Calculations on Clᵢ migration in orthorhombic ZrSi₂ (Cmcm, orthorhombic) (highest transition state on the 3D diffusion pathway, Cl neighbors Si ×2 and Zr ×3, host Si moved off-lattice, with Cl dislodging one Si and taking its place in the equilibrium geometry) with r2SCAN meta-GGA yield an energy quantum of the softest of the three localised chlorine vibrations with the host held fixed of 35 meV, a second-lowest of the three local vibrational mode energies of Cl (host atoms fixed) of 45 meV and a highest vibrational mode energy ħω of Cl (host atoms fixed) of 47 meV.
With r2SCAN meta-GGA, we obtain for Clᵢ in cubic Au (Fm3̄m, cubic) (competing low-energy geometry, Cl–Au coordination number 6, d(Cl–nearest ideal Au site) = 2.06 Å) an energy quantum of the softest of the three localised chlorine vibrations with the host held fixed of 26 meV, a second-lowest of the three local vibrational mode energies of Cl (host atoms fixed) of 26 meV and a highest vibrational mode energy ħω of Cl (host atoms fixed) of 26 meV.